Simulation summary

r2SCAN meta-GGA gives FeNi [P63/mmc] a reflectance at a wavelength of 450 nm of 58 %, a reflectance at a wavelength of 550 nm of 58 %, a reflectance at a wavelength of 633 nm of 60 % and a reflectance at a wavelength of 650 nm of 62 %.

r2SCAN meta-GGA predicts that Pd3Pt4Ge [I4/mmm, #139] has a reflectance at a wavelength of 450 nm of 61 %, a reflectance at a wavelength of 550 nm of 67 %, a reflectance at a wavelength of 633 nm of 72 % and a reflectance at a wavelength of 650 nm of 72 %.

r²SCAN+rVV10 gives Na2TlAcBr6 [R3, #146] an electron DOS mass mde of 1.6 m_e, a Nc at 300 K of 5.1e+19 cm⁻³, an energy of the next conduction band above the lowest one of 0.35 eV, a mh* of 4.4 m_e, a density of states effective mass of holes of 6.8 m_e and a VB effective density of states at 300 K of 4.4e+20 cm⁻³.

r2SCAN meta-GGA predicts that BaMgAg2In [I-4m2, #119] has an enthalpy of formation of -0.3 eV per atom.